Calculated properties

Crystal	Space group	Case	Theory	Remark	Enthalpy with the I4/mmm phase taken as zero [meV/atom]
CuAl2	No. 123	at 9 GPa	DFT-PBE	doubtful: it includes the strain energy of another functional's geometry	148.9
SiO2	P6222	at 6 GPa	vdW-DF-cx	doubtful: it includes the strain energy of another functional's geometry	-228.5
SrO2	No. 65	at 4 GPa	rSCAN	doubtful: it includes the strain energy of another functional's geometry	141.4
Ta2O5	No. 59	at 10 GPa	MACE-MPA-0 (machine-learned potential)	-	-402.6
Nb2S5	No. 10	at 4 GPa	PET-OMat-S (machine-learned potential)	-	-384.9
orthorhombic V2O5	No. 59	at 5 GPa	DFT-PBE	-	-254.3